Computed values

Task: estimate the DFT (r2SCAN) result for HfNb5 in Cmmm.
Answer: single-crystal elastic constant C11 200 GPa, single-crystal elastic constant C12 128 GPa, single-crystal elastic constant C13 150 GPa, single-crystal elastic constant C22 225 GPa, single-crystal elastic constant C23 121 GPa and single-crystal elastic constant C33 197 GPa

Q: What does DFT (r2SCAN) give for hexagonal Ca3 Ga3 Pd1 Si2 in P-62m?
A: The Ca 3d projected DOS at the Fermi level (states/eV per Ca atom) is 0.23, the Pd 4d projected DOS at the Fermi level (states/eV per Pd atom) is 0.089, the Ga 4s projected DOS at the Fermi level (states/eV per Ga atom) is 0.056, the Ga 4p projected DOS at the Fermi level (states/eV per Ga atom) is 0.28 and the Si 3p projected DOS at the Fermi level (states/eV per Si atom) is 0.30.

Task: estimate the r2SCAN shifted to the HSE06 gap + spin-orbit coupling result for orthorhombic Na8 Po1 Sb2 in Immm.
Answer: calculated E$_{onset}$ − E$_g$ 0.19 eV, E$_{onset}$ (direct absorption, α = 10/μm) 2.22 eV, absorption coefficient at 589 nm from direct transitions 9.2 per μm and ideal PCE at 0.5 μm absorber thickness (direct transitions only) 20.6 %

Task: estimate the r2SCAN+rVV10 result for tetragonal Am1 Cl3 Fr1 in I4/mcm.
Answer: nearest-neighbour bond length d(Am–Cl) 2.82 Å and nearest-neighbour bond length d(Fr–Cl) 3.61 Å

Task: estimate the r2SCAN+rVV10 result for triclinic C$_{16}$H$_{22}$O$_{14}$P$_4$Pr$_2$ in P-1.
Answer: B/G ratio 2.16, v$_l$ 4.81 km/s, transverse acoustic velocity 2.57 km/s, Debye-averaged speed of sound 2.87 km/s, θ$_{Debye}$ 398 K and minimum lattice thermal conductivity 1.2 W m⁻¹ K⁻¹

Task: estimate the r2SCAN+rVV10 result for monoclinic Cd5 Cl12 Hg1 in C2/m.
Answer: electron occupation of the 5d subshell per mercury atom 10, mercury 5d band centre (filled states only, valence band top at zero) -4.94 eV, electron occupation of the 4d subshell per cadmium atom 10, cadmium 4d band centre (filled states only, valence band top at zero) -6.57 eV, electron occupation of the 3p subshell per chlorine atom 5.6 and chlorine 3p band centre (filled states only, valence band top at zero) -1.56 eV

Q: What does DFT (r2SCAN) give for Sc6PtBi2 in P-62m?
A: The nearest-neighbour bond length d(Sc–Pt) is 2.73 Å and the nearest-neighbour bond length d(Sc–Bi) is 3.05 Å.

Task: estimate the DFT (r2SCAN) result for trigonal Al8 Y3 Zr1 in P3m1.
Answer: (ρλ)_max (worst transport axis) 32.8 ×10⁻¹⁶ Ω m²

Task: estimate the r2SCAN+rVV10 result for monoclinic C$_{16}$H$_{16}$BrNO$_4$ in Cc.
Answer: electron mass parallel to the c-axis 6.6 m0 and effective electron mass along a* 20 m0

Task: estimate the DFT (r2SCAN) result for monoclinic Au2 Cu2 Mg1 in C2/m.
Answer: E$_f$ -0.23 eV/atom

Task: estimate the r2SCAN+U+rVV10 result for Tl2Fe2Cl7 in Cm.
Answer: m*$_{DOS}$ (electrons) 7.3 m0, N$_C$ (300 K) 5e+20 per cm³, energy of the next same-spin conduction band above the lowest conduction band 0.00 eV, separation between E$_c$↑ and E$_c$↓ 1.60 eV, valence band DOS mass 20 m0 and 300 K effective density of valence-band states N$_V$ 2.2e+21 per cm³

Q: What does DFT (r2SCAN) give for monoclinic Rh1 Sc5 in C2/m?
A: The rhodium electric field gradient (V$_{zz}$) is -9.26 ×10²¹ V/m² and the η$_Q$(Rh) is 0.23.